First-principles data

Sr₂PdCuAs₄ in Amm2 by r²SCAN → unscreened plasma energy of free electrons 4.83 eV, least unscreened plasma energy over polarisations 2.14 eV, lowest plasmon 14.12 eV, plasmonic quality −ε1/ε2 at 633 nm 0.17, sunlight absorbed by an opaque piece 45 %, daylight through a 10 nm film 48 %
Y₃Pt₄Zn₂ in C2/m by r²SCAN → unscreened plasma energy of free electrons 3.95 eV, least unscreened plasma energy over polarisations 3.39 eV, lowest plasmon 13.13 eV, plasmonic quality −ε1/ε2 at 633 nm 0.16, sunlight absorbed by an opaque piece 42 %, daylight through a 10 nm film 31 %
La₂NiB₁₀ in Pbam by r²SCAN → unscreened plasma energy of free electrons 2.90 eV, least unscreened plasma energy over polarisations 2.55 eV, lowest plasmon 16.50 eV, sunlight absorbed by an opaque piece 55 %, daylight through a 10 nm film 39 %, width of hyperbolic range 0.00 eV
HfCoRhAl in F4̄3m by r²SCAN → unscreened plasma energy of free electrons 3.58 eV, lowest plasmon 16.30 eV, sunlight absorbed by an opaque piece 53 %, daylight through a 10 nm film 26 %, mean interband ε2 from 800 to 2500 nm 19
V₄MnRu₅ in P4/mmm by r²SCAN → unscreened plasma energy of free electrons 3.87 eV, least unscreened plasma energy over polarisations 2.63 eV, lowest plasmon 10.78 eV, sunlight absorbed by an opaque piece 37 %, daylight through a 10 nm film 9 %, width of hyperbolic range 0.00 eV
Ba₂Pd₂In₃ in C2/m by r²SCAN → unscreened plasma energy of free electrons 3.49 eV, least unscreened plasma energy over polarisations 2.83 eV, lowest plasmon 9.94 eV, plasmonic quality −ε1/ε2 at 633 nm 0.18, sunlight absorbed by an opaque piece 42 %, daylight through a 10 nm film 32 %
PrAuGe in P6₃mc by r²SCAN → unscreened plasma energy of free electrons 2.21 eV, least unscreened plasma energy over polarisations 1.51 eV, lowest plasmon 12.95 eV, plasmonic quality −ε1/ε2 at 633 nm 0.25, sunlight absorbed by an opaque piece 46 %, daylight through a 10 nm film 30 %
PtCu₂Au₂ in Cmmm by r²SCAN → unscreened plasma energy of free electrons 7.04 eV, least unscreened plasma energy over polarisations 6.86 eV, plasmonic quality −ε1/ε2 at 633 nm 0.46, sunlight absorbed by an opaque piece 31 %, daylight through a 10 nm film 28 %, width of hyperbolic range 0.00 eV
Rb3Cd4F12 in Im-3m by r²SCAN → unscreened plasma energy of free electrons 1.84 eV, lowest plasmon 1.31 eV, width of clear window above plasmon 5.87 eV, sunlight absorbed by an opaque piece 79 %, daylight through a 10 nm film 99 %, mean interband ε2 from 800 to 2500 nm 0.24
La₃YRu₈P₈ in P4/mmm by r²SCAN → unscreened plasma energy of free electrons 3.77 eV, least unscreened plasma energy over polarisations 3.68 eV, lowest plasmon 17.16 eV, sunlight absorbed by an opaque piece 50 %, daylight through a 10 nm film 30 %, width of hyperbolic range 0.00 eV
La₄PdGa₁₂ in Im3̄m by r²SCAN → unscreened plasma energy of free electrons 3.74 eV, lowest plasmon 13.47 eV, plasmonic quality −ε1/ε2 at 633 nm 0.30, sunlight absorbed by an opaque piece 32 %, daylight through a 10 nm film 15 %, mean interband ε2 from 800 to 2500 nm 53
Ag₆Zn₆Ga in P6/mmm by r²SCAN → unscreened plasma energy of free electrons 5.68 eV, least unscreened plasma energy over polarisations 5.58 eV, lowest plasmon 10.13 eV, plasmonic quality −ε1/ε2 at 633 nm 1.1, sunlight absorbed by an opaque piece 23 %, daylight through a 10 nm film 19 %
La2RuIr3Si4 in P-4m2 by r²SCAN → unscreened plasma energy of free electrons 3.87 eV, least unscreened plasma energy over polarisations 1.74 eV, lowest plasmon 16.38 eV, sunlight absorbed by an opaque piece 46 %, daylight through a 10 nm film 28 %, width of hyperbolic range 0.15 eV
Pr3Pt2 in R-3 by r²SCAN → unscreened plasma energy of free electrons 2.09 eV, lowest plasmon 11.45 eV, plasmonic quality −ε1/ε2 at 633 nm 0.40, sunlight absorbed by an opaque piece 40 %, daylight through a 10 nm film 31 %, width of hyperbolic range 0.00 eV
Sc2BiP in R-3m by r²SCAN → unscreened plasma energy of free electrons 3.11 eV, least unscreened plasma energy over polarisations 2.33 eV, lowest plasmon 16.32 eV, sunlight absorbed by an opaque piece 56 %, daylight through a 10 nm film 30 %, width of hyperbolic range 0.00 eV
Ag₂In₃Ga₉ in Immm by r²SCAN → unscreened plasma energy of free electrons 6.31 eV, least unscreened plasma energy over polarisations 5.54 eV, lowest plasmon 12.89 eV, plasmonic quality −ε1/ε2 at 633 nm 1.2, sunlight absorbed by an opaque piece 17 %, daylight through a 10 nm film 10 %
La₂Ir₄CuSi₃ in P4̄m2 by r²SCAN → unscreened plasma energy of free electrons 3.28 eV, least unscreened plasma energy over polarisations 2.07 eV, lowest plasmon 16.16 eV, sunlight absorbed by an opaque piece 46 %, daylight through a 10 nm film 23 %, width of hyperbolic range 0.00 eV
Rh₅Zn₆ in Immm by r²SCAN → unscreened plasma energy of free electrons 5.03 eV, least unscreened plasma energy over polarisations 4.39 eV, lowest plasmon 12.92 eV, plasmonic quality −ε1/ε2 at 633 nm 0.35, sunlight absorbed by an opaque piece 36 %, daylight through a 10 nm film 29 %
Ba₂BiSe₄ in Pbam by r2SCAN+rVV10 → unscreened plasma energy of free electrons 1.83 eV, least unscreened plasma energy over polarisations 1.34 eV, lowest plasmon 1.59 eV, width of clear window above plasmon 0.00 eV, sunlight absorbed by an opaque piece 73 %, daylight through a 10 nm film 77 %
PdTe in R3m by r²SCAN → unscreened plasma energy of free electrons 3.75 eV, least unscreened plasma energy over polarisations 2.59 eV, lowest plasmon 6.97 eV, plasmonic quality −ε1/ε2 at 633 nm 0.24, sunlight absorbed by an opaque piece 39 %, daylight through a 10 nm film 25 %
CaZnAl in R3̄m by r²SCAN → unscreened plasma energy of free electrons 3.80 eV, least unscreened plasma energy over polarisations 3.34 eV, lowest plasmon 12.58 eV, plasmonic quality −ε1/ε2 at 633 nm 0.86, sunlight absorbed by an opaque piece 30 %, daylight through a 10 nm film 30 %
La₂SnSe in I4₁/amd by r2SCAN+rVV10 → unscreened plasma energy of free electrons 1.55 eV, lowest plasmon 11.75 eV, sunlight absorbed by an opaque piece 60 %, daylight through a 10 nm film 42 %, width of hyperbolic range 0.00 eV, mean interband ε2 from 800 to 2500 nm 17
Fe2AlSi in Fm-3m by r²SCAN → unscreened plasma energy of free electrons 5.32 eV, lowest plasmon 23.66 eV, sunlight absorbed by an opaque piece 49 %, daylight through a 10 nm film 26 %, mean interband ε2 from 800 to 2500 nm 5.1
Nb₃CTe₃ in P2₁/m by r²SCAN → unscreened plasma energy of free electrons 2.50 eV, least unscreened plasma energy over polarisations 1.75 eV, lowest plasmon 19.37 eV, sunlight absorbed by an opaque piece 50 %, daylight through a 10 nm film 30 %, width of hyperbolic range 0.00 eV
LaRhAsF in P4/nmm by r²SCAN → unscreened plasma energy of free electrons 1.88 eV, least unscreened plasma energy over polarisations 0.99 eV, lowest plasmon 13.81 eV, sunlight absorbed by an opaque piece 57 %, daylight through a 10 nm film 30 %, width of hyperbolic range 0.00 eV
Mg₂Pd₆BP in P1̄ by r²SCAN → unscreened plasma energy of free electrons 3.99 eV, least unscreened plasma energy over polarisations 2.98 eV, plasmonic quality −ε1/ε2 at 633 nm 0.01, sunlight absorbed by an opaque piece 45 %, daylight through a 10 nm film 27 %, width of hyperbolic range 0.00 eV
BaSr₄Zn₅ in P4/mmm by r²SCAN → unscreened plasma energy of free electrons 4.44 eV, least unscreened plasma energy over polarisations 3.88 eV, lowest plasmon 9.21 eV, plasmonic quality −ε1/ε2 at 633 nm 0.61, sunlight absorbed by an opaque piece 32 %, daylight through a 10 nm film 39 %
YbSi₃ in I4/mmm by r²SCAN → unscreened plasma energy of free electrons 3.42 eV, least unscreened plasma energy over polarisations 3.24 eV, lowest plasmon 17.22 eV, plasmonic quality −ε1/ε2 at 633 nm 0.08, sunlight absorbed by an opaque piece 36 %, daylight through a 10 nm film 13 %
RhBe in Pm3̄m by r²SCAN → unscreened plasma energy of free electrons 8.81 eV, lowest plasmon 23.21 eV, plasmonic quality −ε1/ε2 at 633 nm 1.7, sunlight absorbed by an opaque piece 25 %, daylight through a 10 nm film 49 %, mean interband ε2 from 800 to 2500 nm 13
BaCu₃S₃ in Pm3̄n by r²SCAN → unscreened plasma energy of free electrons 2.69 eV, lowest plasmon 1.40 eV, width of clear window above plasmon 0.00 eV, sunlight absorbed by an opaque piece 70 %, daylight through a 10 nm film 88 %, mean interband ε2 from 800 to 2500 nm 8.0
Ca₄YSe₅ in I4/mmm by r2SCAN+rVV10 → unscreened plasma energy of free electrons 2.56 eV, least unscreened plasma energy over polarisations 0.84 eV, lowest plasmon 1.27 eV, interband onset 3.49 eV, width of clear window above plasmon 2.22 eV, sunlight absorbed by an opaque piece 73 %
Ca₂NiAl₃ in R3̄m by r²SCAN → unscreened plasma energy of free electrons 4.75 eV, least unscreened plasma energy over polarisations 4.52 eV, lowest plasmon 13.30 eV, plasmonic quality −ε1/ε2 at 633 nm 0.32, sunlight absorbed by an opaque piece 36 %, daylight through a 10 nm film 25 %